[HSE06+rVV10 on r²SCAN+rVV10 geometries] one Re adatom on free-standing monolayer 1H-MoS2 with a 21.8° pentagon-heptagon tilt boundary containing S-S bonds (remark: the same calculation in r2SCAN+rVV10 missed its lab check): relative energy of the deepest site (zero: adatom on pristine sheet) = -7.18 eV
[ωB97X-D3(BJ)] gaseous AlMe(hfac)⁻, singlet, anion of: (hexafluoroacetylacetonato)(methyl)aluminium (remark: a ground state's spin is unsure): zero-point energy = 2.748 eV
[r²SCAN on HSE06 geometries] diamond cubic Si [Fd-3m], W on Si's site, charge 0, spin 1, about Td symmetry, nucleus: W with 4 Si at 2.44 to 2.45 Å, part of the defect and with the most spin: local spin population from Voronoi analysis = 1.526 electrons
[ωB97M-V//ωB97X-D3(BJ)] the gas-phase protolysis TiBr4 + (CH3)2NNH2 → Ti(CH3N(CH3)NH)Br3 + HBr: transmission coefficient κ (Eckart tunneling, highest TS, 100 °C) = 1, transmission coefficient κ (Eckart tunneling, highest TS, 200 °C) = 1, transmission coefficient κ (Eckart tunneling, highest TS, 300 °C) = 1, transmission coefficient κ (Eckart tunneling, highest TS, 400 °C) = 1
[r²SCAN on r²SCAN+rVV10 geometries] pristine iridium (111) substrate, Cl atom (bonded to Al, and to Ir of the surface) of intact adsorbed AlMeCl2, adsorbed at an areal density of 0.98/nm²: Bader charge on Cl in the ground state = -0.64 e, q_Bader(Cl) with the core hole (hole charge included) = -0.06 e, number of electrons gained by the adsorbate on core-hole formation from Bader analysis, which overestimates the charge transfer = 0.52
[DFT (PBEsol)] wurtzite AlN with Gd on 41.7% of the cation sites, stress-free, one quasi-random Al28Gd20N48 cell, uniform polarization reversal through the layered hexagonal structure (remark: the same calculation in r2SCAN+rVV10 missed its lab check; real films switch at far lower fields): E_c (intrinsic, max. path slope, forward) = 16.6 MV/cm, intrinsic coercive field from the maximum slope of the switching path, backward = 19.5 MV/cm
[r²SCAN+rVV10] alpha-cristobalite SiO2 (101) surface carrying 4.9 × 10¹⁴ single silanols/cm², band of the torsion of OH bonded to Si (2 modes per cell) at the reacting site before the step Hf-O-H* + HfCl4 → Hf-O-HfCl3* + HCl (earlier: HfCl4 binds at O-H and loses Cl as HCl, then H2O replaces the grafted group's Cl with OH, releasing HCl (three times)), in-plane cell area of 1.6 nm² (remark: such values missed their lab check in r2SCAN+rVV10): harmonic wavenumber of the lowest mode in the band = 814 cm-1, highest harmonic frequency in the band = 839 cm-1, harmonic IR band position for out-of-plane polarization = 816 cm-1, harmonic frequency for in-plane polarization = 829 cm-1
[LAK on r²SCAN geometries] amorphous mixed oxide of indium, gallium and zinc in the atomic proportions 1:1:2, O atom (bonded to 2 In and 2 Zn; 2.96 Å from the defect) at an O vacancy holding one H (charge +1; as H on metal; the missing O was bonded to 2 In and 2 Zn; nearest metals Zn at 1.8 Å, In at 2.1 Å, In at 2.3 Å, Zn at 2.5 Å and In at 3.1 Å) (remark: such values missed their lab check; a learned potential made the glass): ¹⁷O quadrupole coupling C_Q (eQV_zz/h) = -3.78 MHz
[r2SCAN meta-GGA] ZB gallium arsenide, Zn_i center, q = +2: distance between Zn and its 4 nearest As neighbours = 2.51 Å, spring constant along the Zn–As axis for each of the 4 nearest As atoms = 3.2 eV/Å², distance between Zn and its 6 nearest Ga neighbours = 2.94 Å, spring constant along the Zn–Ga axis for each of the 6 nearest Ga atoms = 1.4 eV/Å²
[HSE06 hybrid DFT] free-standing 1T-SnS2 monolayer with Cd at the Sn site (remark: such sites, shapes and spins missed their lab check): net spin polarization N_↑ − N_↓ in the -2 charge state = 0.0 μB, nearest-neighbour Cd–S distance in charge state -2 = 2.70 Å, atomic charge of Cd by Bader partitioning, total charge -2 = 1.00 e
[LAK] Li5In4 [P-3m1], r2SCAN structure: ρ₀λ product along a (constant mean free path approximation) = 24.8 ×10⁻¹⁶ Ω m², product of bulk resistivity and electron mean free path for current along c, with constant mean free path = 24.0 ×10⁻¹⁶ Ω m², resistivity-mean free path product ρλ in the constant-λ approximation (from the orientationally averaged conductivity) = 24.5 ×10⁻¹⁶ Ω m²
[B3LYP-D4/C-PCM] intermediate in the aqueous cleavage of the P-O bond of [PH(O)2-OCH2CH3]⁻ by OH⁻, 3 further explicit waters, etchant at 1 mol/L, associative path; at this point: adduct (remark: continuum solvation is poor at so high a charge): distance between the central P and the leaving O = 1.899 Å
[ωB97M-V//ωB97X-D3(BJ)] gaseous Si(NH2)(NMe2)2⁺, cation of: amidobis(dimethylamido)silicon: lowest-energy spin multiplicity = 1
[LAK on r²SCAN geometries] am-InGaZnO4, O atom (bonded to 1 In, 1 Ga and 1 Zn at 1.83 to 2.25 Å), sample 5, generated by quenching, no defect introduced (remark: such values missed their lab check; a learned potential made the glass): ¹⁷O quadrupole coupling C_Q (eQV_zz/h) = 5.48 MHz
[transition-state theory on ωB97M-V//r²SCAN+rVV10] amorphous Si3N4 with 4.3 NH2 and 4.3 NH per nm², reaction N-H* + SiMe2(nOct)(NMe2) → N-SiMe2(nOct)* + HNMe2 (SiMe2(nOct)(NMe2) = (dimethylamino)dimethyl(octyl)silane), 2.33 nm² cell, gas at 10 Pa (remark: r2SCAN+rVV10 missed its lab check on sticking probabilities; its edge-sharing tetrahedra may be unusually reactive; one patch of a glass that a learned potential made; the slab has a lower form): base-10 logarithm of the per-site net rate in s⁻¹ at 150 °C, assuming no competing reactions = -9.9, base-10 logarithm of the per-site net rate in s⁻¹ at 250 °C, assuming no competing reactions = -9.0, base-10 logarithm of the per-site net rate in s⁻¹ at 350 °C, assuming no competing reactions = -8.4, base-10 logarithm of the per-site net rate in s⁻¹ at 450 °C, assuming no competing reactions = -7.9
[r²SCAN+rVV10 with PBEsol's Born charges and ε∞] SrTiO3 (perovskite, 4 f.u. cell, 1 La in place of Sr, 1 Al in place of Ti), lowest arrangement found, (111) film clamped to the lattice of SrRuO3, space group P1, pseudocubic axes a ≤ b ≤ c, single domain at 0 K and fixed strain (remark: this method missed its lab check; functionals disagree on how polar it is; for one orientation of the dopants; the cell is polar, so this may be a frozen ferroelectric's response; omits the quantum motion that keeps real SrTiO3 non-polar): cross-plane relative permittivity ε_r from the D–E chord between ±1 MV/cm = 115, induced OOP polarization at 1 MV/cm (dielectrically stiffer sense) = 8.05 μC/cm², out-of-plane W_st at 1 MV/cm (stiffer field polarity) = 3.68 J/cm³
[r2SCAN meta-GGA] amorphous mixed oxide of indium, gallium and zinc in the atomic proportions 2:1:2, O atom (bonded to 2 In and 2 Zn at 1.94 to 2.33 Å), sample 4, generated by quenching, no defect introduced (remark: such values missed their lab check; a learned potential made the glass): ¹⁷O quadrupole coupling C_Q (eQV_zz/h) = 3.33 MHz, electric-field-gradient (EFG) asymmetry η = 0.18
[r²SCAN+rVV10] hydroxylated bixbyite In2O3(111) surface with 3.4 bridging OH groups per nm², Cl atom (in ClMoO2; bonded to Mo) of the adsorbed product of the step O-H* + MoO2Cl2 → O-MoO2Cl* + HCl, adsorbed at an areal density of 0.56/nm² (remark: the product may have lower forms): internuclear distance of the chlorine-molybdenum bond = 2.26 Å, Δz above the uppermost heavy atom of the adsorbate-free surface = 3.6 Å
[DFT (PBEsol)] Ta_6 cluster on bare TaN(100) with a distorted cubic structure of the substrate, lowest-energy isomer identified, without surface reaction (remark: the same calculation in r2SCAN+rVV10 missed its lab check; rests on an intact structure that is metastable against reacting with the surface; a soft, vacancy-free slab, unlike the real crystal): energy released per atom when isolated adatoms aggregate into the cluster (positive if exothermic) = 1.92 eV, energy cost of splitting off one atom as an isolated adatom = 2.88 eV, ΔE per atom relative to bulk metal = 1.27 eV, energy released per atom on forming the adsorbed cluster from free gas-phase atoms (positive if exothermic) = 7.66 eV, energy required to break up into separate 4- and 2-atom clusters on the surface = 2.43 eV, energy required to break up into separate 3- and 3-atom clusters on the surface = 3.68 eV
[ωB97X-D3(BJ)] gaseous MgH(OH)⁻, doublet, anion of: hydrido(hydroxo)magnesium: zero-point energy = 0.441 eV
[r2SCAN meta-GGA] Hf2Pd [I4/mmm], r2SCAN-optimized geometry: ρ₀λ product along a (constant mean free path approximation) = 12.0 ×10⁻¹⁶ Ω m², product of bulk resistivity and electron mean free path for current along c, with constant mean free path = 12.3 ×10⁻¹⁶ Ω m², resistivity-mean free path product ρλ in the constant-λ approximation (from the orientationally averaged conductivity) = 12.1 ×10⁻¹⁶ Ω m²
[TASK on r²SCAN geometries] Nb-doped ZnO (P63mc, 2.78% of Zn sites substituted, 1.2×10²¹ cm⁻³), periodic array of neutral dopants, at the undoped r2SCAN lattice, site symmetry m, no spin-orbit coupling (remark: not checked against measurements; another form is close in energy, and other methods may prefer it): spectral weight retained by the unfolded band at E_F = 82 %, Nb character of the band at the Fermi surface = 10 %, Fermi-surface band character from the original atom on the dopant site, before substitution = 1.2 %
[rev-vdW-DF2 on r²SCAN+rVV10 geometries] organosilicate glass (SiCOH) with CH2 as a quarter of its bridges (modelled as Si32C16O48H32), one CO molecule, at one cell's bottleneck, in a ring of 12 Si, 3 C and 9 O atoms, centred 1.73 Å from the nearest atom of the undisturbed glass, closest contact C to H 2.29 Å (remark: not checked against measurements; the glass is a bond-switching model): activation energy for permeation, from the gas phase to the top of the easiest path through the glass = 0.21 eV, migration barrier from the lowest-energy site to the highest saddle point on the most favorable path through the glass = 0.49 eV
[rev-vdW-DF2] BN/CoSi2(111) (Si-terminated): closest B(ads)–Si(surf) contact = 1.95 Å, closest B(ads)–Co(surf) contact = 2.11 Å, closest N(ads)–Si(surf) contact = 1.74 Å, closest N(ads)–Co(surf) contact = 2.18 Å, intra-adsorbate B–N bond length = 1.32 Å